Computed values

Ge(111), with one H on each top Ge atom, etch step (*Ge)3Ge(CH3) + HCl(g) → (*Ge)2GeCl(CH3) + *GeH (HCl breaking the Ge-Ge back bond), 1.25 nm² cell; RPBE//r2SCAN+rVV10 (remark: not checked against measurements); adsorption energy before reaction (negative if bound) 0.04 eV; energy of the product relative to the separated reactants 1.02 eV
clean GaSb(110) surface, reaction CBr4(g) → CBr3* + Br* (dissociative adsorption; CBr3 goes to the Sb atom and Br to the Ga atom) at two bonded surface atoms (bare Ga and bare Sb), 1.58 nm² cell; HSE06-D3(BJ)//r2SCAN+rVV10 (remark: not checked against measurements); adsorption energy before reaction (negative if bound) -0.76 eV; E(product) − E(separated reactants) -2.72 eV
α-cristobalite SiO2(101) with a single-silanol density of 4.9 nm⁻², reaction O-SiH(NMe2)2* + OH → O-SiH(NMe2)(OH)* + NMe2 (ligand's substitution by a radical; following O-H* + SiH(NMe2)3 → O-SiH(NMe2)2* + HNMe2; the grafted Si is bonded to one O of the surface), 1.63 nm² cell; rev-vdW-DF2//r2SCAN+rVV10 (remark: not checked against measurements; an electron probably moves, or a bond changes, on adsorption; the surface has already gained unpaired spins); reactant adsorption energy (negative if bound) -2.01 eV
otherwise clean AlN(10-10) surface, reaction H2O(g) + H* → OH* + H2(g) (exchange with a surface group; the molecule's H atom bonds to the surface group's H atom, and the rest of the molecule stays on the surface) at a surface Al atom, 1.23 nm² cell; ωB97M-V//r2SCAN+rVV10 (remark: not checked against measurements); adsorption energy before reaction (negative if bound) -1.51 eV; E(separated products) − E(separated reactants) -1.14 eV; energy of the adsorbed products relative to the separated reactants, before desorption -1.39 eV; desorption energy of the gas-phase product 0.25 eV
non-crystalline HfF4, ligand transfer F* + SnCl4 → Cl* + SnFCl3, which hands Cl to a top Hf atom (originally bonded to 6 F), 1.39 nm² cell; RPBE//r2SCAN+rVV10 (remark: not checked against measurements; one site of one small amorphous model); adsorption energy before reaction (negative if bound) 0.70 eV; energy of reaction between the separated reactants and the separated products 0.63 eV; ΔE from separated reactants to adsorbed products, prior to desorption 0.78 eV; desorption energy of the volatile product -0.15 eV
clean InN(10-10), reaction H2O(g) → OH* + H* (dissociative adsorption; OH goes to the In atom and H to the N atom) at two top atoms that face each other across a trough (bare In and bare N), 1.61 nm² cell; RPBE//r2SCAN+rVV10 (remark: not checked against measurements); adsorption energy before reaction (negative if bound) -0.39 eV; E(product) − E(separated reactants) -1.53 eV
pristine Rh(111) surface, reaction WF6 → WF5* + F* (dissociative adsorption), 0.99 nm² cell; r2SCAN+rVV10 (remark: not checked against measurements; r2SCAN+rVV10's magnetism here may be an artefact); adsorption energy before reaction (negative if bound) -0.70 eV; E(product) − E(separated reactants) -0.41 eV; reaction energy relative to the separated reactants, product at the best site found -0.65 eV
adsorbate-free rutile SnO2(110), etch step PF3(g) → F (on 1 Sn) + PF2 (on 1 O and 1 Sn) (PF3 breaking its P-F bond), 1.29 nm² cell; r2SCAN+rVV10 (remark: not checked against measurements; sensitive to the slab's thickness); reactant adsorption energy (negative if bound) -0.77 eV; energy change on forming the product from the separated reactants -2.06 eV
ZnF2(110) with one added ZnF2 unit, ligand transfer F* + AlCl(CH3)2 → Cl* + AlF(CH3)2, which hands Cl to the added Zn atom (originally bonded to 5 F), 1.65 nm² cell; rev-vdW-DF2//r2SCAN+rVV10 (remark: not checked against measurements); adsorption energy before reaction (negative if bound) -2.15 eV; ΔE from separated reactants to adsorbed products, prior to desorption -2.28 eV; energy change of reaction at infinite separation of reactants and products, using the lowest-energy form of the surface found -0.67 eV
otherwise clean AlSb(110) surface, reaction PH3(g) + CH3* → PH2* + CH4(g) (exchange with a surface group; the molecule's H atom bonds to the surface group's C atom, and the rest of the molecule stays on the surface) at a surface Al atom, a neighbouring Sb bears H, 1.61 nm² cell; ωB97M-V//r2SCAN+rVV10 (remark: not checked against measurements); adsorption energy before reaction (negative if bound) -1.06 eV; E(separated products) − E(separated reactants) -0.27 eV; energy of the adsorbed products relative to the separated reactants, before desorption -0.58 eV; desorption energy of the gas-phase product 0.31 eV
hydroxylated m-HfO2(-111) (2.3 terminal OH nm⁻², 2.3 bridging OH nm⁻²), reaction O-H* + Cu(hfac)(vtms) → O-Cu(vtms)* + Hhfac (first ligand exchange; vtms = vinyltrimethylsilane), 1.31 nm² cell; ωB97M-V//r2SCAN+rVV10 (remark: not checked against measurements; a bond of the adsorbed molecule has already changed; other bonds change too); adsorption energy before reaction (negative if bound) -2.21 eV
(0001) surface of β-Si3N4 covered with 6.0 F/nm² and 6.0 NH/nm², ligand transfer F* + SiCl2(CH3)2 → Cl* + SiFCl(CH3)2, which hands Cl to a top Si atom (originally bonded to 3 N and 1 F), 1.50 nm² cell; RPBE//r2SCAN+rVV10 (remark: not checked against measurements); adsorption energy before reaction (negative if bound) 0.24 eV; energy of reaction between the separated reactants and the separated products 0.29 eV; ΔE from separated reactants to adsorbed products, prior to desorption 0.60 eV; desorption energy of the volatile product -0.31 eV